DFT results

PBEsol on HSE06 geometries predicts that the Cu_In defect in bixbyite indium(III) oxide (Ia-3) (charge -1, spin 1/2, on the In site with 6 O at a mean 2.19 Å, about C2 symmetry, nucleus: In with 6 O at 2.15 to 2.23 Å, 3.29 Å from the atom with the most spin, mean of 2 alike) has a quadrupole coupling eQVzz/h of ¹¹⁵In of 93.6 MHz and a net spin on the atom (in its Voronoi cell) of -0.001 electrons.